Calculated properties

rev-vdW-DF2 predicts that CH₃NCH₂* on ScSi(010) (Sc/Si termination, cell with c < a < b) (remark: this method missed its lab check; the program warned about an electronic state) has a binding energy to the surface (negative if bound) of -1.74 eV and an E_form (ref. CH₄(g), NH₃(g), H₂(g)) of 1.37 eV. optB88-vdW//rev-vdW-DF2 gives Rh(C₂H₄)₂(acac) on Rh(111) (acac: acetylacetonate) (remark: the same calculation in rev-vdW-DF2 missed its lab check) a binding energy to the surface (negative if bound) of -2.48 eV and a formation energy relative to Rh(s), CH₄(g), H₂O(g) and H₂(g) of 7.36 eV. rev-vdW-DF2//r2SCAN+rVV10 gives CO₂ adsorbed at the a-Al₂O₃ surface with an F density of 7.2 per nm² (0.90 intact molecules per nm²) (remark: not checked against measurements; one small patch, and a learned potential made the glass; the surface is metastable, as it has a lower form) a ΔE_ads (negative means binding) of -0.47 eV. RPBE//rev-vdW-DF2 gives SiO adsorbed on the Si-terminated CoSi₂(111) surface (remark: the same calculation in rev-vdW-DF2 missed its lab check) a binding energy to the surface (negative if bound) of -1.92 eV and an E_form (ref. H₂O(g), SiH₄(g), H₂(g)) of -0.57 eV. rev-vdW-DF2 predicts that SiF₄ on the silicon-terminated PtSi(011) surface, Miller index referred to axes b < a < c (remark: this method missed its lab check) has a binding energy to the surface (negative if bound) of -0.21 eV and an E_form (ref. HF(g), SiH₄(g), H₂(g)) of -5.36 eV. RPBE-D3//r2SCAN+rVV10 predicts that HCl/bixbyite-In₂O₃(111) (clean surface) (0.56 intact molecules per nm²) (remark: not checked against measurements; at best metastable, as a reacted form is lower in r2SCAN+rVV10) has a ΔE_ads (negative means binding) of -0.29 eV. r2SCAN+rVV10//rev-vdW-DF2 gives Ir(CH₂CHCH₂)₃_ads on iridium (211) (remark: the same calculation in rev-vdW-DF2 missed its lab check) a binding energy to the surface (negative if bound) of -6.32 eV and a ΔEf (vs. Ir(s), CH₄(g), H₂(g)) of 5.51 eV. r2SCAN+rVV10 gives Hf(OMe)4 adsorbed on Si0.5Ge0.5(100)-(2×1), with one H on each dimer atom (0.82 intact molecules per nm²) (remark: not checked against measurements; one random arrangement of the alloy; counts from the monomer, though the vapour can be largely dimers; at best metastable, as a reacted form is lower in r2SCAN+rVV10) a ΔE_ads (negative means binding) of -0.55 eV. RPBE-D3//r2SCAN+rVV10 predicts that O adatom on amorphous Ta₂O₅ with 4.7 OH/nm² (coverage of 0.79 nm⁻²) (remark: not checked against measurements; one small patch, and a learned potential made the glass; the surface is metastable, as it has a lower form; a bond of the surface opens) has a ΔE_ads (negative means binding) of -2.19 eV and an E_ads (vs. ½ O₂) of 0.70 eV. RPBE//rev-vdW-DF2 predicts that BH2N(C(CH3)(NCH3))(CH3) adsorbed on Ru(10-11) (remark: the same calculation in rev-vdW-DF2 missed its lab check) has a binding energy to the surface (negative if bound) of -1.63 eV and a formation energy w.r.t. BH₃(g) + NH₃(g) + CH₄(g) + H₂(g) of 2.42 eV. rev-vdW-DF2 predicts that SiMe3(NHSiMe3) adsorbed on bare θ-TaN(0001), ending in Ta (coverage 1.12 per nm², intact) (remark: the same calculation in r2SCAN+rVV10 missed its lab check; the surface is metastable, as it has a lower form; at best metastable, as a reacted form is lower in r2SCAN+rVV10) has a ΔE_ads (negative means binding) of -0.68 eV. ωB97M-V//r2SCAN+rVV10 gives CO adsorbed on hydroxylated m-ZrO₂(1̄11), 4.5 bridging OH nm⁻² (0.75 intact molecules per nm²) (remark: not checked against measurements) a ΔE_ads (negative means binding) of -0.47 eV.